Computed values

We ran HSE06 on r²SCAN geometries on an In atom (bonded to 5 O and 1 H; to 5 O without the defect; 2.18 Å from the defect) at interstitial H (charge -1; as H on metal; nearest metals In at 1.8 Å, In at 2.2 Å, In at 2.8 Å, Ga at 3.6 Å and In at 3.6 Å) in amorphous InGaZnO_x (In/Ga/Zn molar ratio 3/1/1) (remark: such values missed their lab check, which had only other elements; a learned potential made the glass; the structure isn't a minimum in HSE06; usually not the lowest form at this charge; includes a lasting rearrangement of the glass) and found that its ¹¹⁵In quadrupole coupling C_Q (eQV_zz/h) is -276 MHz.
When an In atom (bonded to 6 O at 2.07 to 2.32 Å) in amorphous In-Ga-Zn oxide (In:Ga:Zn = 4:1:1) (defect-free, quenched sample 7) is calculated with HSE06 on r²SCAN geometries (remark: such values missed their lab check, which had only other elements; a learned potential made the glass), the ¹¹⁵In quadrupole coupling C_Q (eQV_zz/h) is 139 MHz.
When an In atom (bonded to 5 O and 1 H; to 6 O without the defect; 2.02 Å from the defect) at an O vacancy holding one H (charge +1; as H on metal; the missing O was bonded to 1 In, 1 Ga and 1 Zn; nearest metals Ga at 1.8 Å, In at 2.1 Å, Zn at 2.3 Å, Ga at 3.1 Å and In at 3.7 Å) in amorphous InGaZnO_x (In/Ga/Zn molar ratio 3/2/1) is calculated with HSE06 on r²SCAN geometries (remark: such values missed their lab check, which had only other elements; a learned potential made the glass), the ¹¹⁵In quadrupole coupling C_Q (eQV_zz/h) is 198 MHz.
We ran LAK on r²SCAN geometries on an In atom (neighbours O at 2.05, 2.17, 2.20, 2.22 and 2.26 Å; nearest metal Zn at 3.29 Å; 2.57 Å from the defect) at interstitial H (charge +1; as a hydroxyl; nearest metals In at 2.5 Å, In at 2.6 Å, Ga at 2.6 Å, Zn at 2.7 Å and In at 2.7 Å) in amorphous InGaZnO_x (In/Ga/Zn molar ratio 2/1/3) (remark: such values missed their lab check, which had only other elements; a learned potential made the glass) and found that its ¹¹⁵In quadrupole coupling C_Q (eQV_zz/h) is -254 MHz and its electric-field-gradient (EFG) asymmetry η is 0.85.
When an In atom (bonded to 6 O at 2.10 to 2.37 Å) in non-crystalline In-Ga oxide of metal composition In:Ga = 1:1 (defect-free, quenched sample 6) is calculated with HSE06 on r²SCAN geometries (remark: such values missed their lab check, which had only other elements; a learned potential made the glass), the ¹¹⁵In quadrupole coupling C_Q (eQV_zz/h) is -201 MHz.
When an In atom (bonded to 5 O; 3.54 Å from the defect) at an O vacancy (charge 0; the missing O was bonded to 2 In and 1 Zn; nearest metals In at 1.2 Å, In at 2.1 Å, Zn at 2.2 Å, Zn at 3.1 Å and In at 3.4 Å) in non-crystalline In-Zn oxide of metal composition In:Zn = 5:1 is calculated with LAK on r²SCAN geometries (remark: such values missed their lab check, which had only other elements; a learned potential made the glass), the ¹¹⁵In quadrupole coupling C_Q (eQV_zz/h) is 178 MHz.
We ran r²SCAN on an In atom (bonded to 5 O at 2.07 to 2.19 Å) in non-crystalline In-Ga oxide of metal composition In:Ga = 2:1 (defect-free, quenched sample 6) (remark: such values missed their lab check, which had only other elements; a learned potential made the glass) and found that its ¹¹⁵In quadrupole coupling C_Q (eQV_zz/h) is -203 MHz and its electric-field-gradient (EFG) asymmetry η is 0.58.
We ran r²SCAN on an In atom (bonded to 6 O at 2.10 to 2.24 Å) in amorphous In-Ga-Zn oxide (In:Ga:Zn = 2:1:2) (defect-free, quenched sample 5) (remark: such values missed their lab check, which had only other elements; a learned potential made the glass) and found that its ¹¹⁵In quadrupole coupling C_Q (eQV_zz/h) is 135 MHz and its electric-field-gradient (EFG) asymmetry η is 0.70.
We ran LAK on r²SCAN geometries on an In atom (bonded to 4 O and 1 H; to 4 O without the defect; 1.95 Å from the defect) at an O vacancy holding one H (charge -1; as H on metal; the missing O was bonded to 3 In; nearest metals In at 1.7 Å, In at 1.9 Å, In at 2.2 Å, In at 3.3 Å and In at 3.7 Å) in non-crystalline In-Zn oxide of metal composition In:Zn = 2:1 (remark: such values missed their lab check, which had only other elements; a learned potential made the glass; it may ionize in a larger cell; metals trap two of the electrons, and in HSE06 such forms are almost never as stable as charge +1) and found that its ¹¹⁵In quadrupole coupling C_Q (eQV_zz/h) is -247 MHz.
When an In atom (bonded to 4 O; 2.73 Å from the defect) at interstitial H (charge +1; as a hydroxyl; nearest metals Ga at 2.4 Å, In at 2.6 Å, In at 2.7 Å, In at 2.9 Å and In at 3.1 Å) in non-crystalline In-Ga oxide of metal composition In:Ga = 3:1 is calculated with HSE06 on r²SCAN geometries (remark: such values missed their lab check, which had only other elements; a learned potential made the glass), the ¹¹⁵In quadrupole coupling C_Q (eQV_zz/h) is 234 MHz.
When an In atom (bonded to 5 O; 3.88 Å from the defect) at interstitial H (charge -1; as H on metal; nearest metals Zn at 1.8 Å, In at 1.9 Å, In at 2.9 Å, In at 3.3 Å and In at 3.4 Å) in amorphous In-Ga-Zn oxide (In:Ga:Zn = 10:1:1) is calculated with LAK on r²SCAN geometries (remark: such values missed their lab check, which had only other elements; a learned potential made the glass; the structure isn't a minimum in HSE06; usually not the lowest form at this charge), the ¹¹⁵In quadrupole coupling C_Q (eQV_zz/h) is 185 MHz.
We ran LAK on r²SCAN geometries on an In atom (bonded to 5 O; 3.75 Å from the defect) at an O vacancy with one H 3.8 Å away (charge -1; as H on metal; the missing O was bonded to 3 In; the metals nearest to the vacant site are In at 1.8 Å, In at 1.9 Å, In at 2.2 Å, In at 3.5 Å and In at 3.5 Å) in non-crystalline In2O3 (remark: such values missed their lab check, which had only other elements; a learned potential made the glass; it may ionize in a larger cell; metals trap two of the electrons, and in HSE06 such forms are almost never as stable as charge +1) and found that its ¹¹⁵In quadrupole coupling C_Q (eQV_zz/h) is -374 MHz.